First-principles data

Co substituting for Al at the Σ7 (321)[-111] symmetric tilt grain boundary in CsCl-type RuAl (substituting for Al 2.2 Å from the boundary plane, one solute atom per 1.00 nm²) was studied in r²SCAN (remark: not checked against measurements), where its solute binding energy relative to a substitutional site in bulk RuAl, negative if bound equals -0.09 eV.